First-principles data

With r2SCAN+rVV10, we obtain for Cs2PbI2Cl2 [I4/mmm] a magnetic moment of 0.00 μB per atom.